Simulation summary

Compound	Symmetry	System	Method	Remark	Result
tetragonal GaLuH4F2	I4/mmm	-	SevenNet-l3i5 (machine-learned potential)	without LO-TO splitting	highest zone-center phonon frequency 1907 cm⁻¹
AgBC4As4	P-43m	-	PBEsol	-	volume 30.0 Å³ per atom
LaRuPb	P4/nmm	-	r²SCAN	-	volume 26.2 Å³ per atom
tetragonal Al2Ir3Ta	P4/mmm	under 5 GPa pressure	r²SCAN	-	density of states within about 0.2 eV of the Fermi level 0.249 states/eV per atom
YMnC	P42/mmc	-	r²SCAN	not the ground state	volume 16.6 Å³ per atom
rhombohedral TaLaPb2O6	R-3	-	vdW-DF-C09	-	volume 15.4 Å³ per atom
MgRuAgIn	P-42m	-	PBEsol	-	formation energy -0.07 eV per atom
monoclinic Sn4CuAg4Au	Pm	+2% biaxial strain parallel to (001)	r²SCAN	doubtful	density of states within about 0.2 eV of the Fermi level 0.298 states/eV per atom